{"formula": "silicon adatom on a single layer of InSe in vacuum, with no substrate", "xc": "DFT-HSE06", "remark": "the same atoms are lower as another defect; not checked against measurements", "formation energy when neutral (from diamond-structure Si) [eV]": 3.25}
{"formula": "As on Ga's site in free-standing monolayer GaSe", "xc": "DFT-HSE06", "remark": "not checked against measurements", "E_f (q = 0) vs. solid As and solid Ga [eV]": 2.41}
{"formula": "a vacancy of Mo beside O on Te's site in free-standing monolayer 2H-MoTe2", "xc": "rev-vdW-DF2", "remark": "not checked against measurements", "formation energy when neutral (from O2 gas, bcc Mo and solid Te) [eV]": 1.36}
{"formula": "Ta adatom defect in free-standing monolayer MoS₂ (2H phase)", "xc": "rev-vdW-DF2", "remark": "the same atoms are lower as another defect; not checked against measurements", "neutral-state formation energy with body-centred cubic tantalum as the reference phase [eV]": 4.81}
{"formula": "Cl on N's site beside Cl on N's site in free-standing monolayer h-BN", "xc": "rev-vdW-DF2", "remark": "a lower bound, as the guest's own compounds aren't counted; not checked against measurements", "E^f(q = 0) at the B-rich limit, Cl chemical potential set by gaseous Cl₂ [eV]": 2.36, "E^f(q = 0) at the N-rich limit, Cl chemical potential set by gaseous Cl₂ [eV]": 7.46}
{"formula": "niobium interstitial embedded in the layer of an unsupported 2H-WSe₂ monolayer", "xc": "rev-vdW-DF2", "remark": "the same atoms are lower as another defect; not checked against measurements", "neutral-state formation energy with body-centred cubic niobium as the reference phase [eV]": 4.66}
{"formula": "Zr_Mo–H_ad complex in free-standing monolayer 2H-MoSe₂", "xc": "rev-vdW-DF2", "remark": "the same atoms are lower as another defect; a lower bound, as the guest's own compounds aren't counted; not checked against measurements", "energy of formation of the charge-neutral defect in molybdenum-rich conditions, using hcp Zr as the Zr source and H₂ gas as the H source [eV]": -0.16, "energy of formation of the charge-neutral defect in selenium-rich conditions, using hcp Zr as the Zr source and H₂ gas as the H source [eV]": -2.00}